Q: What does PBEsol ΔSCF on r2SCAN+rVV10 geometries give for a C atom (in C5H6HfO; bonded to H, 2 C and Hf; one of 5 alike) of the adsorbed product of the step (O)2Hf(C5H5)(NMe2)* + H2O → (O)2Hf(C5H5)(OH)* + HNMe2 (earlier: HfCp(NMe2)3 binds at O-H and loses NMe2 as HNMe2, then the grafted group loses NMe2 as HNMe2 to another O-H) on hydroxylated (-111) face of monoclinic-phase HfO2 bearing 2.3 terminal and 2.3 bridging OH groups per square nanometer (adsorbed at a surface density of 0.76 × 10¹⁴ per cm²) (remark: not checked against measurements; the product may have lower forms)?
A: The shift in carbon 1s binding energy from that of carbon bonded to H, 2 C and Hf in gaseous cyclopentadienyltris(dimethylamido)hafnium is -0.21 eV.

Task: estimate the HSE06 ΔSCF on r2SCAN+rVV10 geometries result for a C atom (in C4H9O2Sb; bonded to H, O and C) of the adsorbed product of the step O-Sb(OEt)2* + H → O-Sb(OEt)(OCHMe)* + H2 (earlier: Sb(OEt)3 binds at O-H and loses OEt as EtOH) on (101)-oriented α-cristobalite SiO2 with a single-silanol surface concentration of 4.9 × 10¹⁴ cm⁻² (adsorbed at a surface density of 0.61 × 10¹⁴ per cm²) (remark: not checked against measurements; the product may have lower forms; less sure, as electrons probably drifted into a level that the hole pulls down; about the mean of a spin-split line).
Answer: core-level C 1s binding-energy shift (relative to C bonded to 2 H, O and C in gaseous Sb(OEt)3) -0.68 eV